Simulation summary

## Ge8SSe5Te2 [Pm], Sb substituting for Ge (site 6 of 8), 1 in 16
rVV10 results
substitution energy: 0.72 eV

## WTi2SiC4 [#156], Ta replacing W (TaW), 1 in every 4 substituted
PBEsol+DMFT results
largest lasting moment of a d shell in the paramagnet: 0.067 μB
largest instantaneous moment of a d shell: 1.493 μB

## IrRh2Pt [R-3m], (11-20) surface, 5.4 Å film
hybrid DFT (HSE06) results
remark: doubtful: it includes the strain energy of another functional's geometry
surface energy: 2.77 J/m2

## Co8PdS8 [#139], Zn replacing Co (ZnCo), 1 in every 16 substituted
DFT (r2SCAN) results
density of states within about 0.4 eV of the Fermi level: 0.577 states/eV per atom

## calcium pyrotantalate [#227], Er replacing Ca (ErCa), 1 in every 8 substituted
DFT-PBEsol results
calculated gap between filled and empty levels: 0.000 eV

## Ta4N5, film, in (100) orientation,, ~14 Å thick, outermost N replaced by C
HSEsol results
calculated band gap: 0.00 eV

## FeCo3Ge(001) [#63], t_film = 4.0 Å
DFT-PBEsol results
remark: doubtful
spin polarisation near the Fermi level: -48.95 %

## VNbO4(001) [#88], t_film = 7.6 Å
r2SCAN+D3(BJ)-ATM results
remark: doubtful: the cells may differ in a second way, such as a distortion that only some of them made, so their differences needn't come from the stated change
surface energy: 0.88 J/m2

## IrRhNi2Al4(110) [#123], t_film = 10.4 Å
DFT-PBEsol results
work function: 4.88 eV

## Li2FeBr4 [#65], neutral Li vacancy (VLi), 28-atom host supercell
r2SCAN+rVV10 results
net spin moment of the cell: 17 μB
largest spin moment on one atom: 3.733 μB

## ordered Ga0.75Al0.25P [#24], neutral antisite Ga on the Al sublattice (GaAl), 32-atom host supercell
r2SCAN+D3(BJ) results
calculated widest gap near the Fermi level: 1.880 eV
calculated gap between filled and empty levels: 1.880 eV

## Ba2ThCu2Se5 [#12], neutral antisite Cu on the Se sublattice (CuSe) (site 1 of 3), 30-atom host supercell
hybrid DFT (HSE06) results
remark: doubtful
net spin moment of the cell: 0.500 μB
largest spin moment on one atom: 0.029 μB

## CaRu2C2(100) [#139], t_film = 5.7 Å
r2SCAN+SOC results
surface energy: 1.52 J/m2

## K2PtSb2(100) [#63], t_film = 13.8 Å
DFT-PBEsol results
electron affinity: 2.54 eV

## cesium tetrafluoroaurate [#12], Pt replacing Au (PtAu) (site 2 of 2), 1 in every 4 substituted
WC results
net spin moment of the cell: 1 μB
largest spin moment on one atom: 0.621 μB

## TaSe2 [R-3m], sheet, 4 layers
r2SCAN+D3(BJ) results
mean distance to the nearest neighbour: 2.591 Å
height between the outermost atoms: 22.50 Å
mean spacing of the layers: 6.411 Å

## Ta6CoC3S6 [#12], neutral C vacancy (VC) (site 1 of 2), supercell size: 32 atoms, reference: pure elements
PET-OMat-S (machine-learned potential) results
formation energy: 1.43 eV

## diindium pentatelluride [#12], isolated sheet, 2-layer-thick film
r2SCAN+D3(BJ)-ATM results
ionization energy: 5.12 eV

## ZrTiN [C2/m], (001) surface, 9.9 Å film
DFT-PBEsol results
density of states within about 0.2 eV of the Fermi level: 0.989 states/eV per atom

## ordered Hf0.5Zr0.5WC2(010) [#12], t_film = 6.3 Å
DFT-PBEsol results
work function: 3.89 eV

## Ag4Cu(110) [#123], t_film = 4.0 Å
hybrid DFT (HSE06) results
work function: 4.15 eV

## sodium chloride [#71], Se replacing Cl (SeCl), biaxial ε∥ = +0.75% on (110), doping level 1/16
PBE0@PBE results
calculated widest gap near the Fermi level: 3.270 eV
calculated gap between filled and empty levels: 2.306 eV
net spin moment of the cell: 1 μB
largest spin moment on one atom: 0.345 μB
measured: undoped NaCl (Fm-3m): band gap 8.75 eV

## B2 VRu [Pm-3m], Bi substituting for Ru, 1 in 16
hybrid DFT (HSE06) results
substitution energy: 3.07 eV

## PdSnSe4 [#10], isolated sheet, 2-layer-thick film
rVV10 results
calculated smallest direct gap: 0.497 eV